Task: estimate the r2SCAN ΔSCF on r2SCAN+rVV10 geometries result for a C atom (bonded to 3 H and Al; C-Al 2.01 Å; one of 2 alike) of intact adsorbed AlMe3 on β-Si3N4(10-10) surface with 4.5 NH2 and 4.5 NH groups per nm² (coverage 0.76 per nm²) (remark: not checked against measurements).
Answer: core-level C 1s binding-energy shift (relative to C bonded to 3 H and Al in gaseous AlMe3) -2.02 eV, initial-state part of the C 1s shift (relative to C bonded to 3 H and Al in gaseous AlMe3) -0.86 eV and final-state (screening) part of the C 1s shift (relative to C bonded to 3 H and Al in gaseous AlMe3) -1.16 eV

Task: estimate the r2SCAN molecular dynamics result for the recoil ejection of SiCl2 from the surface of rearranged amorphous SiO2 with OH, then modified by adding 4.1 HCl per nm² (kick along the outward normal to the group SiCl2 as a whole, which has 2 Si-O bonds to the surface and whose Si lies 2.29 Å below the highest atom, 1.45 nm² cell at 0 K, one trajectory after a recoil of 24.4 eV, the departing fragment being the kicked atoms with any ligands that hung on them, less any that have broken away) (remark: a learned potential made the glass).
Answer: greatest force pulling the departing fragment back 8.76 eV/Å and rise of the departing fragment at the greatest force 1.10 Å

Task: estimate the r2SCAN ΔSCF on r2SCAN+rVV10 geometries result for a surface Ta atom (bonded to 10 Ta, and to Cl of the adsorbate; level with the adsorbate-free surface's top heavy atom; one of 5 alike) beside the adsorbed product of the step SiH2Cl* → SiH2* + Cl* (earlier: SiH2Cl2 dissociates at its bond to Cl) on bare Ta(110) surface (coverage 0.81 per nm²) (remark: its lab check passed, but had no case like this; the product may have lower forms).
Answer: core-level Ta 4f7/2 binding energy (from the Fermi level, calibrated to one measured line) 22.10 eV, core-level Ta 4f7/2 binding-energy shift (relative to the substrate's own line) 0.53 eV, initial-state part of the Ta 4f7/2 shift (relative to the substrate's own line) 0.63 eV and final-state (screening) part of the Ta 4f7/2 shift (relative to the substrate's own line) -0.10 eV

Task: estimate the transition-state theory on r2SCAN+rVV10 with PBEsol's prefactor result for isolated Zr(ads) at step B (triangular microfacet) of Hf(0001) (remark: this method missed its lab check on barriers; the slab's magnetism may be an artefact; only a scale, as the barrier is under 3 kT).
Answer: rate per path of hopping along the step's foot (100 °C) 9.4e+10 s⁻¹, rate per path of hopping along the step's foot (250 °C) 2.2e+11 s⁻¹ and rate per path of hopping along the step's foot (400 °C) 3.6e+11 s⁻¹

Task: estimate the ωB97X-D3(BJ) result for the first-order saddle point on the gas-phase protolysis pathway from BCl(OCH3)2 + CH3OH to B(OCH3)3 + HCl (singlet path).
Answer: magnitude of the imaginary frequency 295 cm-1 and total Hirshfeld charge on the first reactant's atoms -0.28 e

Task: estimate the r2SCAN on HSE06 geometries result for a substitutional Au impurity adjacent to the Fe interstitial in diamond cubic Si (charge 0, spin 3/2, about Cs symmetry, nucleus: Fe with 9 Si at 2.40 to 2.91 Å and 1 Au at 2.56 Å, part of the defect and with the most spin).
Answer: net spin on the atom (in its Voronoi cell) 2.584 electrons

Task: estimate the HSE06 result for O interstitial in amorphous In-Ga-Zn-O (In:Ga:Zn = 3:1:2) (at a site where it rests at charge 0 as a peroxide ion, with O bonded to Zn at 1.93 Å, In at 2.44 Å, and O bonded to In at 2.27 Å, In at 2.31 Å, In at 2.32 Å, Fermi level at the conduction band minimum, against ½O2) (remark: a learned potential made the glass; not checked against measurements, and a related check on crystals missed; a single hole may be bound too weakly; one site in one model; includes a lasting rearrangement of the glass; a lower form of another sort isn't counted).
Answer: formation energy (charge -1) 0.56 eV

Task: estimate the rev-vdW-DF2 result for the band of the wag of NH2 bonded to Hf (mixed with the rock of NH2 bonded to Hf; one mode per cell) at the reacting site before the step N-H* + N-Hf(NH2)3* → (N)2Hf(NH2)2* + NH3 (earlier: HfCl4 binds at N-H and loses Cl as HCl, then NH3 replaces the grafted group's Cl with NH2, releasing HCl (three times)) on AlN(10-10) with all Al on-top sites singly occupied by NH2 and all N on-top sites by H (0.9 nm² cell) (remark: not checked against measurements; less sure, as it couples to atoms that were held).
Answer: infrared intensity (per cell, field normal to the surface) 6.9 km/mol

Task: estimate the r2SCAN+rVV10 result for the reaction Hf-O + HCl → Hf-Cl + H-O of one molecule with one Hf-O bond in Hf2Si2O5N2 glass (at one 2.02 Å bond picked for a low transition state, with the attacked Hf bonded to 3 O and 2 N, and the leaving O to 1 Si and 1 Hf at an angle of 104° to the bond, in the product) (remark: a learned potential made the glass; the attacked bond doesn't fully break).
Answer: distance from the attacked Hf to the leaving O 2.20 Å, distance from the attacked Hf to the molecule's Cl 2.64 Å, distance from the molecule's Cl to the transferred H 2.02 Å and distance from the leaving O to the transferred H 1.00 Å

Q: What does B3LYP-D4/C-PCM give for the first TS of Si-O cleavage (SiO2 cluster model SiF3-OSi(OH)3, etching species F⁻, aqueous) (4 further explicit waters, etchant at 1 mol/L, associative path; at this point: Si-F forms)?
A: The Si-O distance (bond to the leaving group) is 1.577 Å, the magnitude of the imaginary frequency is 48 cm-1, the Si-F distance (forming bond) is 2.693 Å and the angle between the forming bond and the bond to the leaving group is 79 degrees.

Q: What does r2SCAN give for a Si vacancy near the interface of SiO2 on relaxed Si0.5Ge0.5(001) (0.8 Å into the Si0.5Ge0.5 from interface 2, at a site bonded to 1 Ge + 2 O + 1 Si, Fermi level at the VBM of Si0.5Ge0.5, against Si) (remark: one site in one model; not checked against measurements)?
A: The formation energy (charge 0) is 2.63 eV.

Q: What does rev-vdW-DF2 give for an ordered monolayer of the thiol C10H5F17S (R-SH → RS* + ½ H2, R = 1H,1H,2H,2H-perfluorodecyl) on bare Ni(111) (2.75 molecules per nm², 1 per cell) (remark: this kind of calculation missed its lab check; such changes were mostly too negative)?
A: The change in work function on coating is -0.06 eV.

Q: What does r2SCAN+rVV10 give for polar orthorhombic (Pca21) Hf0.75Zr0.25O2 with Ga on 12.5% of the cation sites and compensating vacancies on 3.12% of the O sites (stress-free, one quasi-random Hf21Zr7Ga4O62 cell, lowest unconstrained path found for polarization reversal in 32 formula units) (remark: not checked against measurements)?
A: The switching barrier is 50.6 meV per formula unit.

Q: What does r2SCAN molecular dynamics give for the recoil ejection of H from the surface of m-HfO2(-111) + 0.8 HBr nm⁻² (added to the bare surface) (kick along the outward normal to the H atom, which has 1 H-O bond to the surface and lies 0.39 Å below the highest atom, 1.31 nm² cell at 0 K, one trajectory after a recoil of 5.704 eV)?
A: The gain in potential energy (at 1.74 fs) is 2.02 eV, the gain in potential energy (at 4.18 fs) is 4.22 eV, the gain in potential energy (at 9.28 fs) is 5.20 eV and the gain in potential energy (at 18.51 fs) is 5.27 eV.

Task: estimate the HSE06-D3(BJ)//r2SCAN+rVV10 result for a neutral N atom on Si's site in clean Si(001)-2×1, strained by +3.0% in its plane (2.51 nm² cell) (remark: r2SCAN+rVV10 missed its lab check; a bare dimer is flat rather than buckled in some state; includes a rearrangement of the surface; its electronic state is in doubt; on this stretched face a flat dimer may be lower).
Answer: segregation energy from the ninth atomic layer to the third atomic layer (between the dimer rows) (negative if favourable) 0.11 eV, segregation energy from the ninth atomic layer to the third atomic layer (under a dimer row) (negative if favourable) -1.93 eV and segregation energy from the ninth atomic layer to the sixth atomic layer (negative if favourable) 0.19 eV

Task: estimate the HSE06 result for substitutional F on the O site adjacent to substitutional N on the O site in zircon (ZrSiO4) (in its lowest form at each charge) (remark: the supercell may bias an open shell's anisotropy; its two charges lie on unlike sites or axes; not checked against measurements).
Answer: transition level above the valence band top at a hydrostatic volume change of -1.5% (+1/0) 2.073 eV, transition level above the valence band top at a hydrostatic volume change of +1.5% (+1/0) 2.102 eV, transition level above the valence band top at -2% biaxial strain in the (001) plane (+1/0) 2.047 eV, transition level above the valence band top at +2% biaxial strain in the (001) plane (+1/0) 2.099 eV, transition level above the valence band top at -1% strain under uniaxial stress along [100] in the most favourable orientation (+1/0) 2.115 eV and transition level above the valence band top at +1% strain under uniaxial stress along [100] in the most favourable orientation (+1/0) 2.128 eV